Computed values

We ran detailed balance with unit sticking on rev-vdW-DF2 on AlH2Cp adsorbed on Al/Ni-terminated NiAl(110) (remark: this method missed its lab check on binding energies; some starts fell apart, so it may be short-lived) and found that its log10 of the desorption rate constant in s⁻¹ (200 °C) is -4.6, its log10 of the desorption rate constant in s⁻¹ (300 °C) is -0.9 and its log10 of the desorption rate constant in s⁻¹ (400 °C) is 1.7.
When AlF adsorbed on Al-terminated Al3Ti(110) is calculated with detailed balance with unit sticking on rev-vdW-DF2 (remark: this method missed its lab check on binding energies), the log10 of the desorption rate constant in s⁻¹ (200 °C) is -3.6, the log10 of the desorption rate constant in s⁻¹ (300 °C) is -0.4 and the log10 of the desorption rate constant in s⁻¹ (400 °C) is 1.9.
When HBr_ads on molybdenum (111) is calculated with detailed balance with unit sticking on optB88-vdW//rev-vdW-DF2 (remark: the same calculation in rev-vdW-DF2 missed its lab check on binding energies), the log10 of the desorption rate constant in s⁻¹ (200 °C) is 9.8, the log10 of the desorption rate constant in s⁻¹ (300 °C) is 10.6 and the log10 of the desorption rate constant in s⁻¹ (400 °C) is 11.1.
We ran detailed balance with unit sticking on RPBE//rev-vdW-DF2 on SiCl2I2 on Ni-terminated δ-Ni2Si(100), indexed with b < a < c (remark: the same calculation in rev-vdW-DF2 missed its lab check on binding energies; some starts fell apart, so it may be short-lived) and found that its log10 of the desorption rate constant in s⁻¹ (200 °C) is 12.7, its log10 of the desorption rate constant in s⁻¹ (300 °C) is 13.5 and its log10 of the desorption rate constant in s⁻¹ (400 °C) is 14.0.
When Zn(C2H5)F_ads on ruthenium (0001) is calculated with detailed balance with unit sticking on RPBE//rev-vdW-DF2 (remark: the same calculation in rev-vdW-DF2 missed its lab check on binding energies), the log10 of the desorption rate constant in s⁻¹ (200 °C) is 11.3, the log10 of the desorption rate constant in s⁻¹ (300 °C) is 12.1 and the log10 of the desorption rate constant in s⁻¹ (400 °C) is 12.6.
We ran detailed balance with unit sticking on optB88-vdW//rev-vdW-DF2 on adsorbed [Al(CH3CH(CH2)CH3)2(acac)] on the aluminum/iridium-terminated (110) surface of IrAl (acac: acetylacetonate) (remark: the same calculation in rev-vdW-DF2 missed its lab check on binding energies) and found that its log10 of the desorption rate constant in s⁻¹ (200 °C) is 0.5, its log10 of the desorption rate constant in s⁻¹ (300 °C) is 4.3 and its log10 of the desorption rate constant in s⁻¹ (400 °C) is 6.9.
We ran detailed balance with unit sticking on r2SCAN+rVV10//rev-vdW-DF2 on MoO2I adsorbed on the Si-terminated (10-11) surface of hexagonal MoSi2 (remark: the same calculation in rev-vdW-DF2 missed its lab check on binding energies) and found that its log10 of the desorption rate constant in s⁻¹ (200 °C) is -36.0, its log10 of the desorption rate constant in s⁻¹ (300 °C) is -26.3 and its log10 of the desorption rate constant in s⁻¹ (400 °C) is -19.6.
We ran detailed balance with unit sticking on rev-vdW-DF2 on Al(CH3)F2_ads on rhodium (111) (remark: this method missed its lab check on binding energies; some starts fell apart, so it may be short-lived) and found that its log10 of the desorption rate constant in s⁻¹ (200 °C) is 4.8, its log10 of the desorption rate constant in s⁻¹ (300 °C) is 6.8 and its log10 of the desorption rate constant in s⁻¹ (400 °C) is 8.2.
When P(CH3)3_ads on copper (111) is calculated with detailed balance with unit sticking on r2SCAN+rVV10//rev-vdW-DF2 (remark: the same calculation in rev-vdW-DF2 missed its lab check on binding energies), the log10 of the desorption rate constant in s⁻¹ (200 °C) is -1.5, the log10 of the desorption rate constant in s⁻¹ (300 °C) is 1.5 and the log10 of the desorption rate constant in s⁻¹ (400 °C) is 3.7.
We ran detailed balance with unit sticking on rev-vdW-DF2 on CH3NC(CH3)NCH2* on Co/Si-terminated CoSi(100) (remark: this method missed its lab check on binding energies) and found that its log10 of the desorption rate constant in s⁻¹ (200 °C) is -13.0, its log10 of the desorption rate constant in s⁻¹ (300 °C) is -7.4 and its log10 of the desorption rate constant in s⁻¹ (400 °C) is -3.5.
When CH3CH(CH3)OH_ads on tungsten (110) is calculated with detailed balance with unit sticking on r2SCAN+rVV10//rev-vdW-DF2 (remark: the same calculation in rev-vdW-DF2 missed its lab check on binding energies), the log10 of the desorption rate constant in s⁻¹ (200 °C) is 4.3, the log10 of the desorption rate constant in s⁻¹ (300 °C) is 6.3 and the log10 of the desorption rate constant in s⁻¹ (400 °C) is 7.8.
When Ni/Si-terminated NiSi(111) with adsorbed cyclo-C(CHCH3)CHCHCHCH is calculated with detailed balance with unit sticking on r2SCAN+rVV10//rev-vdW-DF2 (remark: the same calculation in rev-vdW-DF2 missed its lab check on binding energies), the log10 of the desorption rate constant in s⁻¹ (200 °C) is -9.3, the log10 of the desorption rate constant in s⁻¹ (300 °C) is -4.4 and the log10 of the desorption rate constant in s⁻¹ (400 °C) is -1.0.
We ran detailed balance with unit sticking on rev-vdW-DF2 on NH3 adsorbed on Al-terminated RuAl(100) (remark: this method missed its lab check on binding energies) and found that its log10 of the desorption rate constant in s⁻¹ (200 °C) is 6.5, its log10 of the desorption rate constant in s⁻¹ (300 °C) is 8.0 and its log10 of the desorption rate constant in s⁻¹ (400 °C) is 9.0.
We ran detailed balance with unit sticking on r2SCAN+rVV10//rev-vdW-DF2 on cyclo[C(CH2CH3)CH2CH2CH2CH] adsorbed on Ir(111) (remark: the same calculation in rev-vdW-DF2 missed its lab check on binding energies) and found that its log10 of the desorption rate constant in s⁻¹ (200 °C) is -0.8, its log10 of the desorption rate constant in s⁻¹ (300 °C) is 2.6 and its log10 of the desorption rate constant in s⁻¹ (400 °C) is 4.9.
We ran detailed balance with unit sticking on rev-vdW-DF2 on MoF5 adsorbed on Si-terminated Mo5Si3(110) (remark: this method missed its lab check on binding energies; some starts fell apart, so it may be short-lived) and found that its log10 of the desorption rate constant in s⁻¹ (200 °C) is -7.8, its log10 of the desorption rate constant in s⁻¹ (300 °C) is -3.1 and its log10 of the desorption rate constant in s⁻¹ (400 °C) is 0.1.
We ran detailed balance with unit sticking on RPBE//rev-vdW-DF2 on Al(N(CH3)2)Cl2 adsorbed on Al-terminated θ-CuAl2(001) (remark: the same calculation in rev-vdW-DF2 missed its lab check on binding energies) and found that its log10 of the desorption rate constant in s⁻¹ (200 °C) is 6.5, its log10 of the desorption rate constant in s⁻¹ (300 °C) is 8.5 and its log10 of the desorption rate constant in s⁻¹ (400 °C) is 9.8.
When CHCCHCO_ads on cobalt (0001) is calculated with detailed balance with unit sticking on optB88-vdW//rev-vdW-DF2 (remark: the same calculation in rev-vdW-DF2 missed its lab check on binding energies), the log10 of the desorption rate constant in s⁻¹ (200 °C) is -19.3, the log10 of the desorption rate constant in s⁻¹ (300 °C) is -12.5 and the log10 of the desorption rate constant in s⁻¹ (400 °C) is -7.7.
We ran detailed balance with unit sticking on rev-vdW-DF2 on CH3Br adsorbed on Mo/N-terminated β-Mo2N(001) (remark: this method missed its lab check on binding energies) and found that its log10 of the desorption rate constant in s⁻¹ (200 °C) is 6.4, its log10 of the desorption rate constant in s⁻¹ (300 °C) is 7.9 and its log10 of the desorption rate constant in s⁻¹ (400 °C) is 8.8.
When adsorbed CH3NH2 on the Si-terminated (011) surface of MnP-type RhSi (axis convention b < a < c) is calculated with detailed balance with unit sticking on r2SCAN+rVV10//rev-vdW-DF2 (remark: the same calculation in rev-vdW-DF2 missed its lab check on binding energies), the log10 of the desorption rate constant in s⁻¹ (200 °C) is 0.4, the log10 of the desorption rate constant in s⁻¹ (300 °C) is 3.2 and the log10 of the desorption rate constant in s⁻¹ (400 °C) is 5.1.
When the SiBr2I2 adsorbate on (021)-oriented C49 TiSi2 terminated by its Si plane (lattice constants a < c < b) is calculated with detailed balance with unit sticking on optB88-vdW//rev-vdW-DF2 (remark: the same calculation in rev-vdW-DF2 missed its lab check on binding energies; some starts fell apart, so it may be short-lived), the log10 of the desorption rate constant in s⁻¹ (200 °C) is 10.9, the log10 of the desorption rate constant in s⁻¹ (300 °C) is 12.0 and the log10 of the desorption rate constant in s⁻¹ (400 °C) is 12.7.
We ran detailed balance with unit sticking on optB88-vdW//rev-vdW-DF2 on Al(N(CH3)2)2(Me-amd) on Al/Sc-terminated Al3Sc(111) (Me-amd: N,N'-dimethylacetamidinate) (remark: the same calculation in rev-vdW-DF2 missed its lab check on binding energies) and found that its log10 of the desorption rate constant in s⁻¹ (200 °C) is 1.4, its log10 of the desorption rate constant in s⁻¹ (300 °C) is 4.8 and its log10 of the desorption rate constant in s⁻¹ (400 °C) is 7.2.
When Nb(CH3O)5 on Si-terminated NbSi2(10-12) is calculated with detailed balance with unit sticking on rev-vdW-DF2 (remark: this method missed its lab check on binding energies), the log10 of the desorption rate constant in s⁻¹ (200 °C) is -3.1, the log10 of the desorption rate constant in s⁻¹ (300 °C) is 1.4 and the log10 of the desorption rate constant in s⁻¹ (400 °C) is 4.5.
We ran detailed balance with unit sticking on rev-vdW-DF2 on CH3C(O)CHCCH2 adsorbed on Si-terminated NiSi2(111) (remark: this method missed its lab check on binding energies) and found that its log10 of the desorption rate constant in s⁻¹ (200 °C) is -9.1, its log10 of the desorption rate constant in s⁻¹ (300 °C) is -4.0 and its log10 of the desorption rate constant in s⁻¹ (400 °C) is -0.4.
We ran detailed balance with unit sticking on rev-vdW-DF2 on surface-bound SiF3N(CH3)2 on silicon-terminated tetragonal WSi2(112) (remark: this method missed its lab check on binding energies) and found that its log10 of the desorption rate constant in s⁻¹ (200 °C) is 9.9, its log10 of the desorption rate constant in s⁻¹ (300 °C) is 11.3 and its log10 of the desorption rate constant in s⁻¹ (400 °C) is 12.2.